Calculated properties

Calculations on a (11-20)-oriented Ca₃BiO₆ surface (R-3, no. 148) (O-terminated, with 2 Ca beneath) with r²SCAN yield a workfunction of 5.05 eV.
Calculations on a N-on-Se substitution in TmAgSe₂ (P2₁2₁2₁, no. 19) (site 4a at 0.23 0.98 0.53, in the growth that favours it most) with r2SCAN with HSE06 band edges yield a defect formation energy of the 0 charge state for EF at the valence band edge of 2.94 eV and a defect formation energy of the -1 charge state for EF at the valence band edge of 2.96 eV.
With HSE, we obtain for antisite Se on the Sb sublattice in příbramite (CuSbSe₂) (Pnma, no. 62) (remark: further charges may be stable) a transition level (+/-) above Ev of 0.34 eV and a transition level (+/-) below Ec of 0.87 eV.
With r2SCAN+U, we obtain for a random alloy of Ni₀.₅Zn₀.₅TiO₃ (R-3, no. 148) an enthalpy of mixing of 0.8 meV/atom, an interaction parameter Ω of 0.015 eV per shared site, a spin magnetisation per atom of 0.00 μB/atom, a density ρ of 5.13 g/cm³ and a relative volume deviation from Vegard's law of 0.0 %.
Calculations on a (010)-oriented SrNi₂Fe(PO₄)₃ surface (Imma, no. 74) (terminated by a half-occupied layer of O, with a half-occupied layer of SrPO₂, a half-occupied layer of O and NiO₂ beneath, from the bulk band edges) with HSE yield an electron affinity χ of 4.96 eV.
Calculations on a neutral vacancy on the Mo sublattice in ordered W₀.₂₅Mo₀.₇₅S₂ (P-6m2, no. 187) (site 1b at 0 0 0.5, Mo-rich) with r2SCAN+rVV10 yield an unrelaxed E_form of 7.54 eV.
Calculations on a (010)-oriented Mg(ClO₄)₂ surface (P2₁/c, no. 14) (O-terminated, with Cl and O beneath, from the bulk band edges) with HSE yield an E_vac − E_VBM of 10.92 eV.
Calculations on the (10-13) surface of BiSiTe3 (P-31m) (ending in Te over Te, half a plane of Si2Te2, Bi, Te and Te, from the bulk band edges) with r2SCAN+rVV10 yield an electron affinity χ of 4.10 eV.